First-principles data

At the harmonic transition-state theory on RPBE//rev-vdW-DF2 level, HCOOH* → COOH* + H* on ethylbenzene-precovered Mo(321) (1.2 molecules/nm²) (1.67 nm² cell, PhEt: ethylbenzene) (remark: any barrier to entering the layer is left out) shows a log10 of the reactive sticking probability at 300 °C, assuming no blocking by the layer of -0.1.
At the harmonic transition-state theory on rev-vdW-DF2 level, (CH3)2NNH2* → N(CH3)2* + NH2* on Ru(0001) precovered with 9.8 O atoms/nm² (1.02 nm² of surface per periodic cell) (remark: this method missed its lab check on clean surfaces' barriers; any barrier to entering the layer is left out; may be too fast, as any rise to the separated fragments isn't counted) shows a log10 of the reactive sticking probability at 300 °C, assuming no blocking by the layer of 0.0.
At the harmonic transition-state theory on rev-vdW-DF2 level, HI* → H* + I* on F-precovered Ir(111) (13.6 F/nm²) (1.03 nm² of surface per periodic cell) (remark: this method missed its lab check on clean surfaces' barriers; any barrier to entering the layer is left out) shows a log10 of the reactive sticking probability at 300 °C, assuming no blocking by the layer of 0.0.
At the harmonic transition-state theory on r²SCAN+rVV10//rev-vdW-DF2 level, the reaction Rh(MeCp)(chd)* → Rh(cyclo[CH2CHCHCHCHCH])(MeCp)* + H* on Rh(111) precovered with 1.3 (MeCp) per nm² (1.57 nm² cell, chd: 1,3-cyclohexadiene) (remark: the same calculation in rev-vdW-DF2 missed its lab check on clean surfaces' barriers; any barrier to entering the layer is left out; the slab's lower magnetic state isn't used; may be too fast, as any rise to the separated fragments isn't counted) shows a log10 of the reactive sticking probability at 300 °C, assuming no blocking by the layer of 0.0.
At the harmonic transition-state theory on r²SCAN+rVV10//rev-vdW-DF2 level, the reaction Ni(CH2CHCH2)(Cp)* → Ni(CH2CHCH)(Cp)* + H* on Si-terminated NiSi2(111) precovered with 5.2 CH2CHCH2 per nm² (1.15 nm² of surface per periodic cell) (remark: the same calculation in rev-vdW-DF2 missed its lab check on clean surfaces' barriers; the layer has a lower arrangement that the search missed; the surface itself rearranges; counts from the reactant's rearranged layer; the top may be too high, as its layer is in a higher form than the reactant's; the search may have missed a lower arrangement of the layer; may be too fast, as any rise to the separated fragments isn't counted) shows a log10 of the reactive sticking probability at 300 °C, assuming no blocking by the layer of -13.9.
At the harmonic transition-state theory on RPBE//rev-vdW-DF2 level, the reaction Cu(hfac)(vtms)* → Cu(hfac)* + vtms* on Al-terminated θ-CuAl2(001) precovered with 13.7 H per nm² (1.83 nm² cell, hfac: hexafluoroacetylacetonate, vtms: vinyltrimethylsilane, SiC5H12) (remark: the barrier may be far too high, as the path may not begin at the reactant's lowest pose; the saddle has no imaginary mode on a rigid slab; the surface itself rearranges; the layer rearranges into a higher form than its reference, and a lower one may exist; may include a further rebuilding of the surface; may be too fast, as any rise to the separated fragments isn't counted; further bonds break past the saddle) shows a log10 of the reactive sticking probability at 300 °C, assuming no blocking by the layer of -23.3.
According to harmonic transition-state theory on RPBE//rev-vdW-DF2, the reaction TiCpCl3* → TiCl3* + (Cp)* on Al-terminated γ-TiAl(110) precovered with 19.0 Ti per nm² (1.37 nm² of surface per periodic cell) (remark: the barrier may be far too high, as the path may not begin at the reactant's lowest pose; the surface itself rearranges; the layer rearranges into a lower form than its reference; the path may rise further; only an estimate, as no saddle converged; may be too fast, as any rise to the separated fragments isn't counted) has a common logarithm of the reaction probability per molecule striking the surface from the gas at 300 °C of 0.0.
According to harmonic transition-state theory on optB88-vdW//rev-vdW-DF2, the reaction ScI3* → ScI2* + I* on Al/Sc-terminated Al3Sc(111) precovered with 3.4 CH3CH(CH2)CH3 per nm² (1.16 nm² cell) (remark: the same calculation in rev-vdW-DF2 missed its lab check on clean surfaces' barriers; the barrier may be too high, as the path starts above the reactants' lowest state; the saddle has no imaginary mode on a rigid slab; the layer rearranges into a higher form than its reference, and a lower one may exist; any barrier to entering the layer is left out; may be too fast, as any rise to the separated fragments isn't counted) has a log10 of the reactive sticking probability at 300 °C, assuming no blocking by the layer of -0.2.
At the harmonic transition-state theory on RPBE//rev-vdW-DF2 level, the reaction SiH3CH3* → SiH2CH3* + H* on Co/Si-terminated CoSi(100) precovered with 3.4 CH2CHCH2 per nm² (1.17 nm² cell) (remark: the barrier may be too high, as the path starts above the reactants' lowest state; the layer rearranges into a higher form than its reference, and a lower one may exist) shows a log10 of the reactive sticking probability at 300 °C, assuming no blocking by the layer of -10.7.
At the harmonic transition-state theory on optB88-vdW//rev-vdW-DF2 level, Si3H8* → SiH3SiH2* + SiH3* on CO-precovered (8.6 nm⁻²) Ni/Si-terminated NiSi(111) (1.16 nm² of surface per periodic cell) (remark: the same calculation in rev-vdW-DF2 missed its lab check on clean surfaces' barriers; the barrier may be too high, as the path starts above the reactants' lowest state; the surface itself rearranges; the layer rearranges into a higher form than its reference, and a lower one may exist) shows a log10 of the reactive sticking probability at 300 °C, assuming no blocking by the layer of -30.3.
At the harmonic transition-state theory on optB88-vdW//rev-vdW-DF2 level, the reaction MoO2Br2* → MoO2Br* + Br* on Si-terminated tetragonal MoSi2(112) precovered with 8.1 Cl per nm² (1.24 nm² cell) (remark: the same calculation in rev-vdW-DF2 missed its lab check on clean surfaces' barriers; the layer has a lower arrangement that the search missed; the barrier may be far too high, as the path may not begin at the reactant's lowest pose; the saddle has no imaginary mode on a rigid slab; the surface itself rearranges; the layer rearranges into a higher form than its reference, and a lower one may exist; may include a further rebuilding of the surface; may be too fast, as any rise to the separated fragments isn't counted) shows a log10 of the reactive sticking probability at 300 °C, assuming no blocking by the layer of -12.1.